DFT results

When tetragonal Cs2 F4 Zn1 (space group I4/mmm, No. 139) is calculated with r²SCAN, the theoretical band gap is 5.41 eV. We ran r2SCAN shifted to the HSE06 gap on LiSbSiO5 (space group C2/c) and found that its refractive index extrapolated to infinite wavelength is 1.69, its ε_inf is 2.86, its RI at 589 nm is 1.71, its double refraction at long wavelengths is 0.016, its optical anisotropy Δn (589 nm) is 0.014 and its Abbe no. is 58. When orthorhombic Ni4 Zr1 (space group Imma, No. 74) is calculated with r²SCAN, the atomic volume is 12.4 A^3/atom. We ran r²SCAN on monoclinic Na1 O5 Pt1 V1 (space group C2/c, No. 15) and found that its density of states at the Fermi level with spin-orbit coupling is 0.16 per eV per atom and its cohesion energy calculated with SO coupling is 4.88 eV per atom. When tetragonal Cr1 F6 Mg2 (space group P42/mnm, No. 136) is calculated with r2SCAN+U, the mean atomic spin moment of chromium including its induced spin density is 4 Bohr magnetons. When rhombohedral Au4 Ca1 Ga1 Mg2 (space group R-3m, No. 166) is calculated with r²SCAN, the calcium electric field gradient (V_zz) is -0.30 ×10²¹ V/m², the η of the EFG at Ca is 0.00, the Ca quadrupolar coupling constant C_Q (absolute value) is 0.293 MHz, the highest nuclear quadrupole resonance frequency of calcium is 0.063 MHz, the magnesium electric field gradient (V_zz) is 1.48 ×10²¹ V/m² and the η of the EFG at Mg is 0.00. When CsIn2NpBr6 (space group R3) is calculated with r2SCAN+rVV10, the shortest Np–Br bond length is 2.88 Å, the shortest In–Br bond length is 3.10 Å and the shortest Cs–Br bond length is 3.47 Å. When monoclinic Ga2 Mn2 Sn1 (space group C2/m, No. 12) is calculated with r²SCAN, the Ga quadrupolar coupling constant C_Q (absolute value) is 40.9 MHz, the highest nuclear quadrupole resonance frequency of gallium is 20.5 MHz, the tin electric field gradient (V_zz) is 21.8 ×10²¹ V/m² and the η of the EFG at Sn is 0.19. We ran r²SCAN on Ni2NbSn (space group P63/mmc) and found that its C_abs/V of a small sphere in water (400–700 nm) is 8.8 μm²/μm³ and its C_abs/V of a small sphere in water (700–1350 nm) is 3.3 μm²/μm³. When trigonal Ba3 Bi2 La1 O9 (space group P-3m1, No. 164) is calculated with r²SCAN, the lanthanum electric field gradient (V_zz) is -7.11 ×10²¹ V/m², the η of the EFG at La is 0.00, the La quadrupolar coupling constant C_Q (absolute value) is 35.4 MHz, the highest nuclear quadrupole resonance frequency of lanthanum is 7.59 MHz, the bismuth electric field gradient (V_zz) is -4.70 ×10²¹ V/m² and the η of the EFG at Bi is 0.00. When cubic Ga1 Ir1 Ru1 Ti1 (space group F-43m, No. 216) is calculated with r²SCAN, the formation energy per atom is -0.88 eV per atom. We ran r²SCAN on BaPdZnSn2 (space group P4/nmm) (remark: metallic, and in good metals electrons carry most of the heat) and found that its K/μ is 2.39, its v_l is 3.65 km/s, its transverse wave speed c_T is 1.89 km/s, its average speed of sound is 2.12 km/s, its T_D is 216 K and its minimum lattice thermal conductivity κ_min is 0.48 W/mK. When orthorhombic N1 Pt1 Ti3 (space group Cmcm, No. 63) is calculated with r²SCAN, the average interband dielectric loss factor ε″ over the 800–2500 nm band is 41. When monoclinic Ga2 I3 (space group P21/c, No. 14) is calculated with r2SCAN+rVV10, the stiffness coefficient c46 is -0.8 GPa. We ran r2SCAN+rVV10 on Cs2ZrBr4F2 (space group C2/m) and found that its occupation n_2p per F atom is 5.6 and its band center ε_2p − E_VBM of occupied F states is -3.52 eV. We ran r²SCAN on Sc3Ni7Al2 (space group R-3m) and found that its unscreened Drude plasma energy is 3.57 eV, its smallest eigenvalue of the unscreened plasma frequency tensor is 2.70 eV, its lowest bulk plasmon energy is 12.75 eV, its plasmonic FOM (−Re ε/Im ε) at 633 nm is 0.51, its opaque-surface solar absorptance α_sol is 37 % and its light transmittance τ_v of a 10 nm layer is 28 %. When Gd2MgCoO6 (space group R-3) is calculated with HSE06, the theoretical smallest direct band-gap energy E_g,dir is 2.75 eV. When hexagonal Rh3 Y2 Zn1 (space group P63/mmc, No. 194) is calculated with r²SCAN, the average Bader charge of Y is 1.59 e, the average Bader charge of Rh is -1.07 e and the average Bader charge of Zn is 0.04 e. When monoclinic Ca2 Ga3 In1 Pt2 (space group Cm, No. 8) is calculated with r²SCAN, the plasma energy is 4.89 eV, the v_F,rms is 6.72 ×10⁵ m/s, the bulk resistivity × electron mean free path is 14.6 ×10⁻¹⁶ Ω m², the minimum plasma frequency is 4.06 eV, the highest plasma frequency ω_p in any direction is 5.43 eV and the resistivity–mean free path product along the best axis is 12.0 ×10⁻¹⁶ Ω m². When LaRh5Si2 (space group Immm) is calculated with r²SCAN, the ρλ product along the least favorable axis is 19.0 ×10⁻¹⁶ Ω m². When cubic Fe4 N12 O1 P6 (space group I-43m, No. 217) is calculated with r²SCAN, the net magnetization is 0.00 μB/atom. When hexagonal Au1 Ho1 In1 (space group P-62m, No. 189) is calculated with r²SCAN, the average Bader charge of Ho is 1.64 e, the average Bader charge of Au is -1.64 e and the average Bader charge of In is 0.00 e. When TbDyI6 (space group C2) is calculated with r2SCAN+rVV10, the conduction-band effective mass is 0.79 m_0. We ran r2SCAN + spin-orbit coupling on trigonal Al1 O3 Sn1 (space group P-31m, No. 162) and found that its valence-band spin splitting is 0.00 meV, its valence-band spin-splitting constant is 0.00 eV Å, its spin-splitting energy ΔE (CB) is 0.00 meV and its conduction-band spin-splitting constant α is 0.00 eV Å. We ran r²SCAN on V5Mo2Rh (space group I4/mmm) (remark: metallic, and in good metals electrons carry most of the heat) and found that its K/μ is 2.45, its v_l is 6.60 km/s, its transverse wave speed c_T is 3.39 km/s, its average speed of sound is 3.80 km/s, its T_D is 472 K and its minimum lattice thermal conductivity κ_min is 1.3 W/mK. We ran r2SCAN+U on monoclinic lithium cerium tetraphosphate (LiCeP4O12) (space group C2/c, No. 15) and found that its lithium electric field gradient (V_zz) is -0.11 ×10²¹ V/m², its η of the EFG at Li is 0.34, its Li quadrupolar coupling constant C_Q (absolute value) is 0.107 MHz and its highest nuclear quadrupole resonance frequency of lithium is 0.054 MHz. When LiCrSi2O6 pyroxene (space group P21/c, No. 14) is calculated with r2SCAN+U, the B_0 is 109 GPa. When orthorhombic Rh2 Ru1 V3 (space group Cmmm, No. 65) is calculated with r²SCAN, the theoretical band gap is 0.00 eV. We ran r2SCAN+rVV10 on triclinic O8 Os2 Rb1 (space group P-1, No. 2) and found that its atomic volume is 16.2 A^3/atom. When CoNi3Rh2 (space group C2/m) is calculated with r²SCAN, the occupation n_3d per Co atom is 7.6, the centre of gravity of the occupied Co 3d states with respect to the Fermi energy is -2.98 eV, the occupation n_3d per Ni atom is 8.8, the centre of gravity of the occupied Ni 3d states with respect to the Fermi energy is -2.27 eV, the occupation n_4d per Rh atom is 8.3 and the centre of gravity of the occupied Rh 4d states with respect to the Fermi energy is -3.19 eV. We ran HSE06 on trigonal Dy2 N3 Tm1 (space group P-3m1, No. 164) (remark: 4f levels left out) and found that its theoretical smallest direct band-gap energy E_g,dir is 1.35 eV. When rhombohedral Ga1 Se1 Si1 (space group R-3m, No. 166) is calculated with r2SCAN+rVV10, the conduction-band effective mass is 0.21 m_0.